bare (-111) surface of monoclinic HfO2, N atom (bonded to 2 H and C, and to Hf of the surface; donating an H bond to O) of intact adsorbed aniline, coverage 0.76 per nm² by r2SCAN on r2SCAN+rVV10 geometries → Bader charge on N in the ground state -1.29 e, net Bader charge of the core-ionized nitrogen atom, core-hole charge included -1.28 e, adsorbate's uptake of Bader electrons in response to core ionisation (overstates the charge transfer) 0.17
non-crystalline Ga-Zn oxide of metal composition Ga:Zn = 1:1, Ga atom (bonded to 5 O; 3.74 Å from the defect) at an O vacancy (charge 0; the missing O was bonded to 1 Ga and 3 Zn; nearest metals Zn at 1.5 Å, Ga at 1.7 Å, Zn at 1.8 Å, Zn at 2.5 Å and Ga at 3.3 Å) by LAK on r2SCAN geometries (remark: such values missed their lab check; a learned potential made the glass) → C_Q (e²qQ/h) of ⁷¹Ga -24.2 MHz
silicon (Si), interstitial Re (Re_i), charge 0, spin 1/2, about D2 symmetry, nucleus: Si with 4 Si at 2.35 to 2.39 Å and 1 Re at 2.72 Å, 2.72 Å from the atom with the most spin, mean of 2 alike, the higher in isotropic coupling's size of 2 such by r2SCAN on HSE06 geometries (remark: sensitive to the k-mesh; rough, as it's sensitive to the k-mesh; the isotropic part lacks core polarization) → isotropic ²⁹Si hyperfine parameter A_iso 21.3 MHz, silicon-29 dipolar hyperfine coupling constant (A∥ − A_iso)/2 -0.84 MHz
reaction Co(iPr-dad)2(g) + 2 SiH2Cl2(g) → CoSi2(s) + 2 CH3CN(g) + 5 C2H2(g) + 2 HCN(g) + 7 H2(g) + 4 HCl(g), iPr-dad: 1,4-diisopropyl-1,4-diazabutadiene by optB88-vdW//rev-vdW-DF2 (remark: this method missed its lab check, putting depositions too far uphill) → ΔE_elec of reaction 21.13 eV, ΔrG at 200 °C, pi = 1 bar for every gas 6.96 eV, ΔrG at 300 °C, pi = 1 bar for every gas 4.49 eV, ΔrG at 400 °C, pi = 1 bar for every gas 2.01 eV
formation of Mo(NH2)Br2* and HBr* from Mo(HBr)(NH2)Br2* on the Mo/N-terminated (001) facet of β-phase Mo2N by harmonic transition-state theory on rev-vdW-DF2 (remark: this method missed its lab check on barriers) → log10 of the forward rate constant in s⁻¹ at 200 °C 8.5, log10 of the forward rate constant in s⁻¹ at 300 °C 9.3, log10 of the forward rate constant in s⁻¹ at 400 °C 9.9, log10 of the reverse reaction rate per site in s⁻¹ at unit coverages and 300 °C 8.2
pristine Mo(110), surface Mo atom (bonded to 10 Mo, and to P of the adsorbate; 0.1 Å above the adsorbate-free surface's top heavy atom) beside reacted PH3 (split into P (on Mo) and 3 × H (on Mo)), coverage 0.89 per nm² by PBEsol ΔSCF on r2SCAN+rVV10 geometries (remark: its lab check passed, but had no case like this; other products may be lower) → binding energy Eb of the molybdenum 3d5/2 level with respect to the Fermi energy after calibration to one experimental line 227.77 eV, ΔEB(Mo 3d5/2) relative to the substrate line -0.12 eV
Cl loss from SiH2Cl* to give SiH2* and Cl* on the Si-terminated (210) facet of TiSi (axis convention b < c < a) by rev-vdW-DF2 (remark: this method missed its lab check) → energy barrier for the surface reaction from the adsorbed initial state 0.06 eV
reaction Ru(cod)(CO)2* → Ru(CO)2* + cod* on Ru(0001), cod: 1,5-cyclooctadiene by r2SCAN+rVV10//rev-vdW-DF2 (remark: this method puts whole depositions too far uphill) → ΔrE for separately adsorbed species -0.22 eV
CHNH2(a) → CHNH(a) + H(a) on the Al-terminated (001) face of θ-CuAl2 by harmonic transition-state theory on RPBE//rev-vdW-DF2 → log10 of the forward rate constant in s⁻¹ at 200 °C -0.1, log10 of the forward rate constant in s⁻¹ at 300 °C 2.2, log10 of the forward rate constant in s⁻¹ at 400 °C 3.9, log10 of the reverse reaction rate per site in s⁻¹ at unit coverages and 300 °C 3.5
amorphous SiO2 surface at a coverage of 4.1 Si-CH3 groups per nm², F atom (bonded to C of the surface) of reacted ClF3 (split into ClF (with no bond to the surface), CH3F (with CH3 from the slab, with no bond to the surface) and F (on Si)), coverage 0.69 per nm² by r2SCAN+rVV10 (remark: one small patch, and a learned potential made the glass; other products may be lower) → F–C bond length to the surface 1.39 Å, height relative to the topmost heavy atom of the surface before adsorption -1.5 Å
hydroxylated wurtzite ZnO(0001) (5.6 bridging OH/nm²), C atom (in C2H3O2; bonded to 3 H and C) of reacted acetic acid (split into C2H3O2 (on Zn) and H (on O)), coverage 0.92 per nm² by r2SCAN on r2SCAN+rVV10 geometries (remark: the slab has an unscreened polarization field; other products may be lower) → Bader charge on C in the ground state 0.01 e, net Bader charge of the core-ionized carbon atom, core-hole charge included -1.10 e, adsorbate's uptake of Bader electrons in response to core ionisation (overstates the charge transfer) 0.14
NH2⁻ formation from BH(NH2) by gas-phase DEA with loss of neutral BH by CCSD(T)//ωB97X-D3(BJ) (remark: not checked against measurements) → thermodynamic threshold (T = 0 K) 4.17 eV
reaction Ni(dmap)2(g) + SiH2Cl2(g) → NiSi(s) + 2 CH3N(CH3)CH2C(CH3)O(g) + H2(g) + 2 HCl(g), dmap: 1-dimethylamino-2-propoxide by rev-vdW-DF2 (remark: this method missed its lab check, putting depositions too far uphill) → ΔE_elec of reaction 1.41 eV, ΔrG at 200 °C, pi = 1 bar for every gas -1.41 eV, ΔrG at 300 °C, pi = 1 bar for every gas -1.92 eV, ΔrG at 400 °C, pi = 1 bar for every gas -2.43 eV
Cl-terminated Si0.5Ge0.5(100)-(2×1) (one Cl per dimer atom), recoil ejection of GeCl from the surface, kick along the outward normal to the group GeCl as a whole, which has 1 Ge-Ge and 2 Ge-Si bonds to the surface and whose Ge lies 2.07 Å below the highest atom, 1.22 nm² cell at 0 K, one trajectory after a recoil of 7.664 eV by r2SCAN molecular dynamics → net spin moment inside the atomic spheres of the GeCl at 15.04 fs 0.00 Bohr magnetons, net spin moment inside the atomic spheres of the GeCl at 30.61 fs 0.00 Bohr magnetons, net spin moment inside the atomic spheres of the GeCl at 48.22 fs 0.23 Bohr magnetons, net spin moment inside the atomic spheres of the GeCl at 72.8 fs 0.13 Bohr magnetons, net spin moment inside the atomic spheres of the GeCl at 96.65 fs 0.04 Bohr magnetons, net spin moment inside the atomic spheres of the GeCl at 124.47 fs 0.00 Bohr magnetons
a-InGaZnO4 model prepared by cooling at 270 K/ps, O atom (bonded to 1 In and 3 Zn; 3.91 Å from the defect) at an O vacancy holding one H (charge +1; as H on metal; the missing O was bonded to 2 In and 2 Zn; nearest metals Zn at 2.0 Å, Zn at 2.0 Å, In at 2.1 Å, Zn at 3.2 Å and Ga at 3.3 Å) by r2SCAN (remark: not checked against measurements; a learned potential made the glass; includes a lasting rearrangement of the glass; without the cell's charged background, about 0.2 eV higher per unit of positive charge; with the core hole its sign may differ) → initial-state oxygen 1s core-electron binding energy minus its mean value in the film without defects -0.11 eV, initial-state ΔBE(O 1s) vs. the same atom without the defect -0.06 eV
reaction W(N(CH3)2)2* + O* → W(CH3NCH2)(N(CH3)2)* + OH* on W(110) by rev-vdW-DF2 (remark: this method puts whole depositions too far uphill) → ΔrE for separately adsorbed species 0.57 eV
reaction RhH(PF3)3(g) + e⁻ → RhH(PF3)2⁻(g) + PF3(g) by r2SCAN-D4//ωB97X-D3(BJ) (remark: not checked against measurements) → thermodynamic threshold (T = 0 K) -0.04 eV
O vacancy near the interface of HfO2/SiO2 on the (001) surface of Si, 0.1 Å into the amorphous SiO2 from interface 2, the first interface of SiO2 with HfO2, at a site bonded to 2 Hf + 1 Si, Fermi level at the VBM of Si, against O2 molecules by HISS (remark: one site in one model; not converged with the cell's size; not checked against measurements) → formation energy (q = +2) 4.97 eV
5-cation-layer free-standing (110) slab of NaCl-type GaN (Fm-3m), bare by HSE06 on r2SCAN+rVV10 geometries (remark: not checked against measurements; unsure, as the film's gap is nearly or fully closed in r2SCAN+rVV10; it may have no barrier to the lower form; only metastable) → γ_surf (mean of both faces) 2.21 J/m2, total energy with respect to the bulk wurtzite structure (space group P63mc) 1661.2 meV per cation
amorphous oxide with a metal composition of In:Ga:Zn = 2:2:1, O atom (bonded to 1 In and 2 Ga at 1.82 to 2.25 Å), defect-free, quenched sample 7 by LAK on r2SCAN geometries (remark: such values missed their lab check; a learned potential made the glass) → ¹⁷O NMR quadrupolar coupling parameter C_Q 4.16 MHz
BH3 on TiN(111) with surface NH groups at full coverage in the next nitrogen lattice positions, coverage 1.08 per nm², intact by vdW-DF2 (remark: an idealized termination; a bond of the surface opens) → shortest B-N bond length between adsorbate and surface 1.61 Å
hydroxylated α-Al2O3(0001) (15.3 bridging OH/nm²), C atom (in a molecule with no bond to the surface; bonded to 3 F and C; one of 2 alike) of intact adsorbed hexafluoroacetylacetone (enol), coverage 0.73 per nm² by r2SCAN ΔSCF on r2SCAN+rVV10 geometries (remark: not checked against measurements; at best metastable, as a reacted form is lower) → initial-state part of the C 1s shift (relative to C bonded to 3 F and C in gaseous Hhfac, 1.32, 1.34, 1.35 and 1.54 Å from its heavy neighbours) -0.13 eV
formation of SiH2FSiF3 from SiF4 and SiH2 via gas-phase insertion by transition-state theory with Eckart tunneling on PBE0-D3(BJ)//ωB97X-D3(BJ) (remark: the same calculation in ωB97M-V missed its lab check on rates; may be far slower at low pressure) → log10(k∞/cm³ molecule⁻¹ s⁻¹) at 100 °C -13.4, log10(k∞/cm³ molecule⁻¹ s⁻¹) at 200 °C -13.3, log10(k∞/cm³ molecule⁻¹ s⁻¹) at 300 °C -13.1, log10(k∞/cm³ molecule⁻¹ s⁻¹) at 400 °C -13.0
amorphous Si3N4 with surface densities of 4.3 NH2 and 4.3 NH per nm², reaction N-H* + Ru(cymene)(chd) → N-Ru(cymene)(chd·H)* (Ru(cymene)(chd) = (1,3-cyclohexadiene)(p-cymene)ruthenium) at a full inhibitor layer of acetic acid (bound by AcOH + NH2* → C2H3O2* + NH3; 4.3 per nm²), 1.16 nm² cell, gas at 10 Pa by transition-state theory on HSE06-D3(BJ)//r2SCAN+rVV10 (remark: not checked against measurements; a spectator ligand has slipped on or left its metal; its edge-sharing tetrahedra may be unusually reactive; one patch of a glass that a learned potential made; the product can fall back, so it assumes a further step that takes 1 s; the slab has a lower form; with estimated vibrations) → log10 of the net rate per site in s⁻¹ at 150 °C, ignoring competing reactions -30.0, log10 of the net rate per site in s⁻¹ at 250 °C, ignoring competing reactions -27.2, log10 of the net rate per site in s⁻¹ at 350 °C, ignoring competing reactions -25.2